We ran one-shot HSE06 on r2SCAN+rVV10 orbitals and geometries on a free-standing (-101) slab of monoclinic (P21/c) HfO$_2$ with 8 cation layers (NH substituted for O on both faces, 3 per face per 35 Å² cell) (remark: not checked against measurements) and found that its surface energy per unit area (mean of both faces, relative to the crystal and free NH3 and H2O at 0 K) is 2.74 J/m2, its excess energy over the bulk monoclinic (P21/c) polymorph and free NH$_3$ and H$_2$O molecules at 0 K is 740.4 meV per cation and its surface functionalization energy per O replaced by NH (from the bare film, reactant NH$_3$, byproduct H$_2$O, negative if downhill) is 0.912 eV. We ran r2SCAN+rVV10 on a free-standing (-111) slab of monoclinic (P21/c) ZrO$_2$ with 2 cation layers (relaxed in-plane lattice parameters, as-cut surface areas, clean surfaces) (remark: not checked against measurements) and found that its surface energy per unit area (mean of both faces) is 1.24 J/m2, its energy with respect to the bulk monoclinic (P21/c) phase is 860.5 meV per cation and its absolute value of the vacuum-level discontinuity across the film is 0.00 eV. We ran LDA on r2SCAN+rVV10 geometries on a free-standing (110) film of 8 cation layers cut from monoclinic (P21/c) Hf0.5Zr0.5O2 (Hf and Zr in alternate planes, at -3% biaxial strain, bare) (remark: not checked against measurements) and found that its surface energy per unit area (mean of both faces, relative to the equally strained crystal) is 1.79 J/m2, its relative energy (unstrained monoclinic P21/c bulk taken as zero) is 534.5 meV per cation, its energy of the equally strained parent crystal relative to the unstrained bulk monoclinic (P21/c) phase is 31.7 meV per cation and its absolute value of the vacuum-level discontinuity across the film is 0.04 eV.